First-principles data

substitutional Ir at a top-layer Si site of the Si/Ti-terminated Ti5Si3(0001) surface
functional: rev-vdW-DF2
remark: this method missed its lab check on pure metals
substitution energy (Ir taken from solid Ir, Si returned to solid Si): 0.52 eV

hydroxylated α-Al2O3(0001) slab carrying 15.3 bridging OH groups per square nanometer of surface, O atom (in H2HfO2; bonded to H and Hf; one of 2 alike) of the adsorbed product of the step O-H* + O-Hf(OH)3* → (O)2Hf(OH)2* + H2O (earlier: HfCl4 binds at O-H and loses Cl as HCl, then H2O replaces the grafted group's Cl with OH, releasing HCl (three times)), coverage 0.73 per nm²
functional: PBEsol ΔSCF on r2SCAN+rVV10 geometries
remark: its lab check passed, but had no case like this; the product may have lower forms
core-level O 1s binding-energy shift (relative to the substrate's own line): 1.31 eV

amorphous indium gallium zinc oxide with an atomic ratio of In:Ga:Zn = 3:2:1, O atom (bonded to 3 In; 3.04 Å from the defect) at an O vacancy holding one H (charge -1; as H on metal; the missing O was bonded to 2 In, 1 Ga and 1 Zn; nearest metals Ga at 2.1 Å, In at 2.1 Å, Zn at 2.5 Å, In at 2.5 Å and In at 3.6 Å)
functional: HSE06 on r2SCAN geometries
remark: such values missed their lab check; a learned potential made the glass; metals trap two of the electrons, and in HSE06 such forms are almost never as stable as charge +1; includes a lasting rearrangement of the glass
quadrupole coupling C_Q of ¹⁷O: 4.02 MHz

4H-SiC (space group P63mc), Fe on Si's site, on the hexagonal site of Si, net spin 3 μB at charge +1 and 4 μB at charge 0
functional: DD-r2SCAN
remark: the spin is unsure; such values missed their lab check
relaxation energy (charge +1, from the geometry of charge 0): 0.28 eV
Huang Rhys factor (charge +1, from the geometry of charge 0): 4.1
effective phonon energy (charge +1, along the +1/0 configuration coordinate): 57 meV
relaxation energy (charge 0, from the geometry of charge +1): 0.31 eV
Huang Rhys factor (charge 0, from the geometry of charge +1): 4.3
effective phonon energy (charge 0, along the +1/0 configuration coordinate): 62 meV

GaAs, Bi_Ga, in its lowest form at each charge
functional: HSE
relaxation volume (charge +2, Fermi level at the valence band top): 20.8 Å³
relaxation volume (charge +2, Fermi level at the conduction band bottom): 58.3 Å³
slope of the formation energy with tensile biaxial strain in the (001) plane (charge +2, Fermi level at the valence band top): -108 meV/%
slope of the formation energy with tensile strain under uniaxial stress along [110] (charge +2, Fermi level at the valence band top): -53 meV/%

2H-MoS2 (space group P63/mmc), N on S's site next to Ti on Mo's site, 2H polytype, at the measured lattice, charge -1, atom: N with 1 Ti at 1.97 Å and 2 Mo at 1.98 Å, part of the defect
functional: HSE06 ΔSCF on r2SCAN geometries
remark: such values missed their lab check
core-level N 1s binding-energy shift (relative to N on S's site at charge -1): 0.01 eV

amorphous In-Ga oxide (In:Ga = 3:1), In atom (bonded to 6 O at 2.09 to 2.38 Å) (the lower in coupling of 2 such), defect-free, quenched sample 8
functional: LAK on r2SCAN geometries
remark: such values missed their lab check, which had only other elements; a learned potential made the glass
quadrupole coupling C_Q of ¹¹⁵In: -211 MHz

ordered Ga0.5Al0.5Sb (space group P-4m2), Ir_Ga, an ordered alloy
functional: r2SCAN+rVV10
remark: the spin is unsure; a lower state may be missing
unpaired electrons (charge +1): 1
local moment on the Ir atom (charge +1, in its PAW sphere): 0.36 μB

Na+Y co-substituted ZnO in the zinc blende structure (cation site fractions: Na 8.33%, Y 8.33%), stress-free, one quasi-random Zn40Na4Y4O48 cell
functional: r2SCAN+rVV10
effective coordination number of O: 3.8
mean bond length of O: 1.990 Å

the reaction Ru(chd)(CO)3* → Ru(CO)3* + chd* on Ru(0001) precovered with 7.5 CO per nm², 1.59 nm² cell, chd: 1,3-cyclohexadiene
functional: RPBE//rev-vdW-DF2
remark: the barrier may be too high, as the path starts above the reactants' lowest state; the path may rise further; only an estimate, as no saddle converged; the reactant is unbound in this method, so this means little
activation barrier from the adsorbed reactant: 3.02 eV

amorphous indium gallium zinc oxide with an atomic ratio of In:Ga:Zn = 2:3:1, Ga atom (bonded to 4 O at 1.81 to 1.89 Å) (the highest in coupling of 3 such), defect-free, quenched sample 4
functional: r2SCAN with semicore states
remark: such values missed their lab check; a learned potential made the glass
quadrupole coupling C_Q of ⁷¹Ga: -14.3 MHz

shorted metal-ferroelectric-metal structure of Pca2_1 Hf0.5Zr0.5O2(001) with W(110) as top and bottom electrodes, 8 cation planes thick, ordered alloy, bcc W strained to fit the film, single domain, polarization counted from cubic fluorite, with Ga in place of all the outermost cations and 1/2 O removed for each outermost cation at its top interface, polarized toward the top interface
functional: PBEsol on r2SCAN+rVV10 geometries
remark: the same calculation in HSE06 missed its lab check; an interface reacted
electron barrier (interface that the polarization points away from): 1.31 eV
electron barrier (interface that the polarization points toward): 1.63 eV
hole barrier (interface that the polarization points away from): 2.72 eV
hole barrier (interface that the polarization points toward): 2.40 eV

Al(CH3)3* → Al(CH3)2* + CH3* on F-precovered, Al-terminated Al3Ti(110) (15.0 F/nm²), 1.4 nm² cell
functional: harmonic transition-state theory on rev-vdW-DF2
remark: this method missed its lab check on clean surfaces' barriers; the surface itself rearranges; the layer rearranges into a lower form than its reference; the layer has a lower arrangement that the search missed; the saddle has no imaginary mode on a rigid slab; may include a further rebuilding of the surface; the saddle is mainly another motion than the bond's breaking
log10 of the backward rate constant in s⁻¹ (300 °C, per site at unit coverages): -6.4

bare wurtzite ZnO(10-10), ordered monolayer of the carboxylic acid C3H6O2 (R-COOH → RCOO* + H*, R = ethyl, H* on a surface anion), 4.47 molecules per nm², 3 per cell
functional: BEEF-vdW on rev-vdW-DF2 geometries
remark: not checked against measurements
reaction energy per molecule (from the uncoated surface and the gas, negative if favourable): -1.88 eV

anatase TiO2 (space group I41/amd), Mg_Ti, net spin 1 μB at charge +1 and 0 μB at charge 0
functional: HISS + one-dimensional multiphonon theory with HSE06 coupling
remark: the same atoms are lower as another defect; the host also self-traps holes; such values missed their lab check badly, and real capture can be far faster
direct multiphonon capture cross-section at 300 K (hole capture at charge 0): 1.3e-14 cm²

OsSi (space group Pm-3m), free-standing [110] nanowire (d = 0.79 nm), 16 atoms per repeat, as Os8Si8
functional: PBEsol on rescaled r2SCAN geometries
density of states at the Fermi level: 0.900 states/(eV atom)

silicon dangling bond with two Si neighbors and one O neighbor, near the interface between Si(001) and SiO2, 1.2 Å into the Si from interface 1, total charge 0, reaction: Si• + NH3 → Si-NH2 + H
functional: HSE
remark: one path at one site in one model; the bonds that change differ from those named; the released atom ends up bonded, not free; only one step of a longer route, starting from an intermediate; the products have a lower arrangement; not checked against measurements
reverse barrier: 0.38 eV

MoP (space group P-6m2), solute Fe atoms, rich limits set by the pure elements or spontaneous vacancies, ignoring other compounds
functional: r²SCAN
remark: this method missed its lab check
equilibrium activation energy of diffusion by Mo vacancies, from its most stable site (Mo-rich): 6.06 eV
equilibrium activation energy of diffusion by Mo vacancies, from its most stable site (P-rich): 4.64 eV

Si, Ga_Si-Cr_i complex, charge +1, spin 2, about Cs symmetry, nucleus: Si with 4 Si at 2.33 to 2.36 Å, 4.88 Å from the atom with the most spin
functional: PBEsol on HSE06 geometries
remark: the isotropic part lacks core polarization
isotropic ²⁹Si hyperfine coupling a: -7.16 MHz
axial ²⁹Si hyperfine coupling b (A∥ = a + 2b): -0.96 MHz

the reaction CH3CHCH2* → CH2CHCH2* + H* on Ir(211) precovered with 7.3 CO per nm², 1.09 nm² cell
functional: RPBE//rev-vdW-DF2
remark: the layer rearranges into a higher form than its reference, and a lower one may exist; the layer has a lower arrangement that the search missed; the barrier may be too high, as the path starts above the reactants' lowest state
activation barrier from the adsorbed reactant: 0.59 eV

bare AlN(10-10), ordered monolayer of the carboxylic acid C12H25NO2 (R-COOH → RCOO* + H*, R = 11-aminoundecyl, H* on a surface anion), 3.24 molecules per nm², 1 per cell
functional: r2SCAN+rVV10 on rev-vdW-DF2 geometries
remark: this kind of calculation missed its lab check; such changes were mostly too negative
change in work function on coating (the step in the vacuum level, with no band bending): -2.26 eV

InGaZnO4 (space group P2/m), Hf_In-V_Ga complex, with its cations ordered, on the In site with 6 O neighbours at a mean 2.19 Å, net spin 3 μB at charge +3 and 2 μB at charge +2
functional: DD-r2SCAN
remark: the same atoms are lower as another defect; the spin is unsure; an unsure charge correction; such barriers missed their lab check, and real ones can be far lower
Marcus capture barrier (electron capture at charge +3): 0.60 eV
Marcus capture barrier (hole capture at charge +2): 0.00 eV

gaseous Cr(CO)4(NMe3), name: tetracarbonyl(trimethylamine)chromium
functional: B2GP-PLYP-D3(BJ)//ωB97X-D3(BJ)
remark: not checked against measurements; the double hybrid and the other functionals disagree; a ground state's spin is unsure; spin-contaminated; this method's vertical and adiabatic electronic energies are in an impossible order, so at least one is poor
adiabatic ionization energy: 8.31 eV

inward H diffusion at the FM Ni(111) surface, the most weakly bound atom of an adsorbed layer of 14.7 H atoms/nm² (7 per cell), with the others left on the surface, from its most stable site on the surface to that up to 2.15 Å deep
functional: BEEF-vdW on rescaled rev-vdW-DF2 geometries
remark: not checked against measurements; the saddle leads to a state with another adatom moved
overall barrier (without zero-point energy): 0.66 eV